Q: What does r2SCAN+D3(BJ) give for an ultrathin sheet of ordered Ga2S1.5Te1.5 (Cm) (layer count 2) (remark: doubtful)?
A: The work function is 5.00 eV.

Q: What does HSE06 give for the (001) surface plane of Au8Sn (I4/mmm) (thickness t = 6.1 Å)?
A: The work function is 4.74 eV.